- Ti2TaNbCo12 (P4/mmm), Mn substituting for Ti, 1 in 4: DFT-PBEsol ΔE_sub 1.44 eV
- Ti₄GaGe₇ (titanium gallium germanide) (C2), aluminum substituting for germanium (site 1 of 5), 1 out of 28: DFT (LDA) (remark: doubtful: it includes the strain energy of another functional's geometry) ΔE_sub 0.09 eV
- Ga₂SbBi (P4̄m2), germanium substituting for bismuth, 1 out of 8: DFT-HSE06 (remark: doubtful: it includes the strain energy of another functional's geometry) ΔE_sub 0.30 eV
- Pd₂MnTe₄ (palladium manganese telluride) (I4₁/amd), antimony substituting for tellurium, 1 out of 16: BEEF-vdW (remark: doubtful: it includes the strain energy of another functional's geometry) ΔE_sub 0.18 eV
- Hf3NbAl8 (Cm), Ga substituting for Al (site 2 of 4), 1 in 24: PET-MAD-S 1.6 (machine-learned potential) ΔE_sub 0.13 eV
- Co₃Sn₂Se₂ (cobalt tin selenide) (R3̄m), iodine substituting for selenium, 1 out of 8: DFT-r2SCAN (remark: doubtful: it includes the strain energy of another functional's geometry) ΔE_sub 1.35 eV
- B2 NiAl (Pm-3m), Ag substituting for Ni, 1 in 16: r2SCAN+rVV10 ΔE_sub 1.78 eV
- SnSb₂Te₄ (R3̄m), gold substituting for tin, 1 out of 4: r2SCAN+rVV10 ΔE_sub 0.95 eV
- MgLa2Zn4In3 (C222), Hg substituting for In (4-fold site), 1 in 9: r2SCAN+SOC (remark: doubtful: it includes the strain energy of another functional's geometry) ΔE_sub 0.27 eV
- RhCuAl2 (Fm-3m), Sn substituting for Al, 1 in 16: r2SCAN+SOC ΔE_sub 1.71 eV
- HfTa3V4C8 (Pm), Mo substituting for V (site 2 of 4), 1 in 8: DFT-r2SCAN ΔE_sub 1.13 eV
- ordered Sn₀.₂₅Si₀.₂₅Ge₀.₅ (P4̄m2), gallium substituting for silicon (site 1 of 2), 1 out of 8: DFT-r2SCAN ΔE_sub -0.02 eV
- Nb₂In intermetallic (I4/mmm), chromium substituting for niobium, 1 out of 18: DFT-r2SCAN ΔE_sub 0.94 eV
- ThSi2-type YSi2 (I41/amd), Sc substituting for Y, 1 in 10: DFT-PBEsol ΔE_sub 0.62 eV
- fcc Ir (Fm-3m), Mo substituting for Ir, 1 in 27: r2SCAN+SOC ΔE_sub -1.56 eV
- Y₈C₃NSe₄ (R3̄m), phosphorus substituting for selenium (site 1 of 2), 1 out of 8: PET-OMat-S (machine-learned potential) ΔE_sub 1.04 eV
- In4P2AsSb (Cm), C substituting for As (site 2 of 2), 1 in 6: PET-OMAD-S (machine-learned potential) ΔE_sub 2.83 eV
- Mg2SiO4 (P-3m1), Ga substituting for Mg (site 1 of 2), 1 in 12: DFT-PBEsol ΔE_sub 4.38 eV
- GaS (R-3m), Ir substituting for S, 1 in 14: PET-OMat-S (machine-learned potential) (remark: doubtful: it includes the strain energy of another functional's geometry) ΔE_sub 3.47 eV
- ScNi2Cu4 (I4/mmm), Lu substituting for Sc, 1 in 4: DFT-HSE06 (remark: doubtful: it includes the strain energy of another functional's geometry) ΔE_sub -0.13 eV
- MoPt2Si3 (Pmc21), V substituting for Mo, 1 in 4: DFT-HSE06 ΔE_sub -0.12 eV
- TiSnPt₂S₈ (titanium tin platinum sulfide) (P2/m), niobium substituting for platinum (site 1 of 2), 1 out of 4: DFT-HSE06 (remark: doubtful: it includes the strain energy of another functional's geometry) ΔE_sub -1.22 eV
- famatinite-type Cu₃AsSe₄, antimony substituting for selenium, 1 out of 16: r2SCAN+SOC (remark: doubtful: it includes the strain energy of another functional's geometry) ΔE_sub 0.87 eV
- Zr₆CoIn₂ intermetallic (P6̄2m), tantalum substituting for zirconium (13-fold site), 1 out of 18: optB88-vdW (remark: doubtful: it includes the strain energy of another functional's geometry) ΔE_sub 0.90 eV